At the WC level, Ge_Bi (site 2 of 3) in PtBi2 (platinum dibismuthide) in P31m (1 out of 18) (remark: doubtful: it includes the strain energy of another functional's geometry) shows a ΔE_sub of 0.23 eV.